Simulation summary

| formula | space group | case | functional | remark | eQV_zz/h at the ⁷⁵As nucleus [MHz] | integrated spin magnetization in the atom's Voronoi volume [electrons] |
|---|---|---|---|---|---|---|
| zinc-blende gallium arsenide | #216 | Ga_As, charge -1, spin 1/2, about C3v symmetry, nucleus: As with 4 Ga at 2.45 to 2.46 Å, 4.1 Å from the atom with the most spin, mean of 3 alike | r²SCAN on HSE06 geometries | - | 15.3 | 0.044 |
| quartz (silica) | #154 | As_Si-Mg_Si complex, charge 0, spin 1/2, about C1 symmetry, nucleus: As with 4 O at 1.62 to 1.70 Å, part of the defect, 4.19 Å from the atom with the most spin | DD-PBE0 on HSE06 geometries | HSE06, which gave the structure, may spread the hole too far | -99.1 | 0.000 |